DFT results

With r2SCAN meta-GGA, we obtain for Zr3PdPt2Ga2Al in Amm2 an abs. cross section per particle volume (small sphere in water, 400–700 nm) of 12 μm²/μm³ and an abs. cross section per particle volume (small sphere in water, 700–1350 nm) of 3.9 μm²/μm³.